Simulation summary

Ta₂Th₂O₉ in C222₁, orthorhombic; r2SCAN; shear modulus: 78.8 GPa; Young's modulus E: 208 GPa; negative ratio of transverse to axial strain: 0.32; density ρ: 9.60 g cm⁻³; bulk modulus −V(∂P/∂V): 190 GPa; universal anisotropy index (5G_V/GR + KV/KR − 6): 0.41
MgOHF in Pnma, orthorhombic; r2SCAN; shear modulus: 49.6 GPa; Young's modulus E: 122 GPa; negative ratio of transverse to axial strain: 0.23; density ρ: 2.79 g cm⁻³; bulk modulus −V(∂P/∂V): 72.7 GPa; universal anisotropy index (5G_V/GR + KV/KR − 6): 0.35; vs observed: MgOHF (phase not stated): density = 2.743 g/cm³ (X-ray density, X-ray cell volume)
AlGa₄Fe in I4/mcm, tetragonal; r2SCAN; shear modulus: 50.1 GPa; Young's modulus E: 126 GPa; negative ratio of transverse to axial strain: 0.26; density ρ: 6.34 g cm⁻³; bulk modulus −V(∂P/∂V): 86.8 GPa; universal anisotropy index (5G_V/GR + KV/KR − 6): 0.19
LiH2AsO4 in Pna21; r2SCAN; shear modulus: 16.5 GPa; Young's modulus E: 42.9 GPa; negative ratio of transverse to axial strain: 0.30; density ρ: 2.72 g cm⁻³; bulk modulus −V(∂P/∂V): 35.2 GPa; universal anisotropy index (5G_V/GR + KV/KR − 6): 0.30